Crystal; Symmetry; System; Method; Result
monoclinic PtIr6; C2/m; -; MACE-MPA-0 (machine-learned potential); incompressibility 404 GPa
cubic Cu2LiF4; Fd-3m; -; r²SCAN; "crystallographic density Dx 4.420 g/cm³; average nearest-neighbor distance 1.966 Å; a-axis length 8.578 Å; average Cu-site bond length (6 nearest neighbors) 2.117 Å"
BaHgSb2; P4/nmm; -; GGA-PBEsol; cell volume per atom 30.4 Å³ per atom
SrTlO6Br; P312; -; optB88-vdW; electron effective mass 0.43 mₑ
trigonal PdCo4Pt; P3m1; -; PET-OMat-S (machine-learned potential); incompressibility 196 GPa
InGa3Al2N6; R3; -; GGA-PBEsol; electron effective mass 0.20 mₑ
tetragonal Bi4Pt4Ti3; I-42m; +2% (100) biaxial strain, out-of-plane dimension fixed; GGA-PBEsol; "strain energy Es 12.90 meV per atom; half-trace of the in-plane stress tensor (compression negative) 4.524 GPa"
Ir4Bi4TeS3; R3; -; MS-B86bl; "hole effective mass (harmonic mean over directions) 0.335 mₑ; median photon energy hν for optical transitions 2.606 eV"